Li2UO4 (space group Pbam) was studied in r2SCAN meta-GGA, where its ρ equals 6.43 g/cm3, its energy relative to the most stable decomposition products equals 20 meV atom⁻¹ and its cohesive energy Ec equals 5.75 eV per atom.

SrZnBi2 intermetallic (space group I4/mmm, #139) was studied in r2SCAN meta-GGA, where its ρ equals 7.90 g/cm3, its energy relative to the most stable decomposition products equals 13 meV atom⁻¹, its cohesive energy Ec equals 2.49 eV per atom and its density of states at the Fermi energy equals 0.16 per eV per atom.